DFT results

Crystal & System & Method & Remark & Result \\
\hline
Ir(111)-(2×2) with 0.25 ML of O in fcc sites & F atom (bonded to C) of intact adsorbed CF, 0.98 nm⁻² coverage & r2SCAN on r2SCAN+rVV10 geometries & at best metastable, as a reacted form is lower; a bond of the surface opens & Bader charge of F (ground state) -0.65 e; Bader charge of F (with the core hole, counting its charge) 0.03 e; adsorbate's gain of Bader electrons with the core hole (which overstates the charge transfer) 0.63 \\
bare RuAl (110) substrate & F atom (bonded to Al and Ru of the surface; one of 3 alike) of reacted hexafluorobutadiene (split into 3 × F (on Al and Ru) and C4F3 (on Al and Ru)), 1.00 nm⁻² coverage & r2SCAN on r2SCAN+rVV10 geometries & other products may be lower & Bader charge of F (ground state) -0.83 e; Bader charge of F (with the core hole, counting its charge) -0.10 e; adsorbate's gain of Bader electrons with the core hole (which overstates the charge transfer) 0.38; range of the initial-state F 1s shifts over the like atoms (highest less lowest) 0.39 eV \\
bare m-HfO$_2$($\bar{1}$11) surface & F atom (bonded to W; one of 4 alike) of intact adsorbed WF6, 0.76 nm⁻² coverage & r2SCAN on r2SCAN+rVV10 geometries & at best metastable, as a reacted form is lower & Bader charge of F (ground state) -0.59 e; Bader charge of F (with the core hole, counting its charge) 0.05 e; adsorbate's gain of Bader electrons with the core hole (which overstates the charge transfer) 0.22; range of the initial-state F 1s shifts over the like atoms (highest less lowest) 0.28 eV \\
TiN(111), with a full layer of O in the places of the next N, and H on one O in three & F atom (in HF, which has no bond to the surface; bonded to H; donating an H bond to O) of reacted ClF3 (split into Cl (on Ti), 2 × F (on Ti) and HF (with H from the slab, with no bond to the surface)), coverage 1.08 per nm² & r2SCAN on r2SCAN+rVV10 geometries & an idealized termination; other products may be lower & Bader charge of F (ground state) -0.83 e; Bader charge of F (with the core hole, counting its charge) -0.06 e; adsorbate's gain of Bader electrons with the core hole (which overstates the charge transfer) 0.30 \\